crystal  space group  functional  net moment [μB/atom]
NiSe6Cl2  P-1  r2SCAN+rVV10  0.00